DFT results

P6₃/mmc Ti₂AlN(0001)/4H SiC(0001)A junction, coincidence cell 2 / r2SCAN+rVV10 (remark: this method failed a lab check: work of separation) / work of separation 5.47 J/m²
F4̄3m GaN(100)/P4/nmm BaHBr(001) junction / r2SCAN+rVV10 / work of separation 1.58 J/m² / shortest distance across 2.45 Å / interface dipole 2.58 eV
F4̄3m CuI(100) grown on F4̄3m CdS(100), coincidence cell 2 / r2SCAN+rVV10 with HSE06 band edges / valence offset (film less substrate) 1.59 eV / conduction offset (film less substrate) 2.03 eV
HgCdS2 in I-42d / r2SCAN+rVV10 / formation energy -0.49 eV per atom